Calculated properties

Q: What does RPBE give for interstitial C at the asymmetric 53° grain boundary (12 -10 -2 3)/(-4 -6 10 13) in hcp Ru (site ranked 10 of 123 from the most stable by a learned potential, 0.77 solute atoms per nm²) (remark: not checked against measurements; it moved off that site as it relaxed)?
A: The solute energy relative to that at its most favourable site in bulk Ru (negative values indicate a segregation tendency) is -1.35 eV.